{"compound": "Co₂PdSe₄", "space_group": "P1, #1", "system": "P1 order", "method": "GGA-PBEsol", "volume per atom [Å^3/atom]": 17}
{"compound": "Ag4CuNiSn2", "space_group": "Pm", "system": "-0.5% uniaxial strain along [100]", "method": "r²SCAN", "electronic DOS in a window of about ±0.2 eV centered on the Fermi energy [states/eV per atom]": 0.341}
{"compound": "SnPb₂TeO₄Br₂", "space_group": "Amm2, #38", "system": "-1.2% biaxial strain in the (100) plane", "method": "HSE", "unit-cell edge length a [angstrom]": 5.572, "lattice constant b [angstrom]": 5.605, "lattice constant c [angstrom]": 12.85, "mass per unit volume [g/cc]": 7.320, "avg. NN distance rNN [angstrom]": 2.370, "shortest center-to-vertex distance in the Te coordination polyhedron [angstrom]": 1.992}
{"compound": "RuFeP₂", "space_group": "P2₁/m, #11", "method": "GGA-PBEsol", "shortest center-to-vertex distance in the Ru coordination polyhedron [angstrom]": 2.348, "maximum first-shell bond length around ruthenium [angstrom]": 2.467}
{"compound": "AsCl₃", "space_group": "R-3, #148", "system": "at 8 GPa", "method": "DSH", "computed direct band gap [eV]": 4.979}
{"compound": "TiNi₃SiGe", "space_group": "P-6m2, #187", "system": "at 2 GPa", "method": "r²SCAN", "dilatation ΔV/V [%]": -1.143}
{"compound": "PdCrSe₄", "space_group": "P2/m, #10", "system": "spins alternating (010) planes", "method": "mBEEF", "electronic DOS in a window of about ±0.4 eV centered on the Fermi energy [states/eV per atom]": 0.400, "maximum atom-resolved spin moment [μ_B]": 2.951}
{"compound": "Sn₃Si₃C₄Ge₂", "space_group": "Pmm2, #25", "method": "HSE", "computed energy band gap [eV]": 0.0}
{"compound": "BaSrAgSb", "space_group": "F-43m, #216", "method": "GGA-PBEsol", "νH": 0.250, "longitudinal wave velocity of the polycrystalline aggregate [km s⁻¹]": 3.294, "aggregate shear-wave velocity VS [km s⁻¹]": 1.903, "θD from elastic constants [K]": 197.9}
{"compound": "CrFe₃", "space_group": "Pm-3m, #221", "method": "GGA-PBEsol", "remark": "doubtful", "volume per atom [Å^3/atom]": 10}
{"compound": "Fe₂Cr₃O₁₂", "space_group": "P2₁/c, #14", "method": "LDA+U", "remark": "not the ground state; doubtful: the cell isn't fully relaxed", "maximum atom-resolved spin moment [μ_B]": 4.108}
{"compound": "Fe₂Ru₉Cu", "space_group": "P4/mmm, #123", "method": "PET-OMat-S (machine-learned potential)", "heat of formation [eV/atom]": 0.2}
{"compound": "NS₂", "space_group": "P4₂nm, #102", "system": "at 4 GPa", "method": "r2SCAN+D3(BJ)", "dilatation ΔV/V [%]": -14.95}
{"compound": "NiAs-type BaO", "method": "r²SCAN", "computed direct band gap [eV]": 2.922, "experimental value": "BaO (NaCl type, Fm-3m): smallest direct gap 3.98 eV (single crystal, 2 K, direct gap at X point)"}
{"compound": "Ni3Au", "space_group": "I4/mmm", "system": "on the lattice of Ni3Cu", "method": "HSE12s", "remark": "doubtful: the run may have ended in a false, metastable or unconverged electronic or spin state", "electronic DOS in a window of about ±0.2 eV centered on the Fermi energy [states/eV per atom]": 0.271, "spin polarization P close to the Fermi level [%]": -38.31, "maximum atom-resolved spin moment [μ_B]": 0.971}
{"compound": "La₂Ni₄ZnAl₃", "space_group": "P-4m2, #115", "method": "MACE-MPA-0 (machine-learned potential)", "minimum optical phonon frequency ω_min at the Γ point (imaginary modes negative) [1/cm]": 21.99}
{"compound": "Ag2HfCl6", "space_group": "R-3", "method": "r2SCAN+D3(BJ)", "volume per atom [Å^3/atom]": 24}
{"compound": "ZnO₂", "space_group": "Pa-3, #205", "system": "-1.5% uniaxial strain along [111]", "method": "r²SCAN", "strain energy Es [meV per atom]": 1.293, "longitudinal stress in uniaxial tension (+) or compression (−) [GPa]": -2.699}
{"compound": "Cs₂SrSnGeTe₄", "space_group": "Cm, #8", "method": "GGA-PBEsol", "hole conductivity effective mass (directional harmonic mean) [m_0]": 0.442}
{"compound": "CoRuAl", "space_group": "I4mm, #107", "method": "LDA", "orbital moment of the most magnetic element [μ_B]": 0.035}
{"compound": "RhTi₄Al₅", "space_group": "P4/mmm, #123", "method": "HSE", "minimum optical phonon frequency ω_min at the Γ point (imaginary modes negative) [1/cm]": 80.73}
{"compound": "tetragonal CHN", "method": "PET-OMat-S+D3(BJ) (machine-learned potential)", "volume per atom [Å^3/atom]": 14}
{"compound": "In₅Ga₃Te₄Se₄", "space_group": "P3m1, #156", "system": "at 6 GPa", "method": "HSE06+D3", "dilatation ΔV/V [%]": -14.87}
{"compound": "Nb₂FeIr", "space_group": "P4/mmm, #123", "method": "GGA-PBEsol", "heat of formation [eV/atom]": -0.2}
{"compound": "RuO₄", "space_group": "C2/c, #15", "system": "+2% biaxial strain in the (001) plane", "method": "HSE06+D3", "maximum first-shell bond length around oxygen [angstrom]": 1.671, "strain perpendicular to the (001) plane [%]": -0.929}
{"compound": "Nb₂MoWPt₂Al₁₀", "space_group": "Fmm2, #42", "method": "r²SCAN", "computed energy band gap [eV]": 0.0}
{"compound": "Na₂H₄InO₄Cl", "space_group": "P4/nmm, #129", "method": "LDA", "remark": "doubtful: it includes the strain energy of another functional's geometry", "heat of formation [eV/atom]": -1.5}
{"compound": "La₃Rh₂ZnGa₂", "space_group": "Cm, #8", "method": "GGA-PBEsol", "volume per atom [Å^3/atom]": 22}
{"compound": "Cd2Hg2SeTe3", "space_group": "Fmm2", "method": "GGA-PBEsol", "volume per atom [Å^3/atom]": 33}
{"compound": "V₂Ir₃Ag", "space_group": "P4/mmm, #123", "method": "r²SCAN", "computed energy band gap [eV]": 0.0}
{"compound": "LaPt", "space_group": "P6₃/mmc, #194", "method": "LDA", "electronic DOS in a window of about ±0.2 eV centered on the Fermi energy [states/eV per atom]": 0.547, "mean magnitude of the group velocity on the Fermi surface [10⁵ m/s]": 5.638}
{"compound": "FeSb₂O₆", "space_group": "P-31c, #163", "method": "MACE-MPA-0 (machine-learned potential)", "aggregate shear-wave velocity VS [km s⁻¹]": 3.523, "θD from elastic constants [K]": 516.0}